DFT results

- Ru(0001) (clean surface), reaction RuO4 → RuO3* + O* at a full inhibitor layer of aniline (bound by aniline → C6H6N* + ½ H2; 1.9 per nm²), cell footprint 1.57 nm²: rev-vdW-DF2//r2SCAN+rVV10 (remark: not checked against measurements) ΔE_rxn (separated reactants → adsorbed products) -5.26 eV
- the reaction Mo(OH)Cl3* → MoCl3* + OH* on Mo(110): rev-vdW-DF2 (remark: this method puts whole depositions too far uphill) reaction energy at infinite separation of the adsorbed species 0.41 eV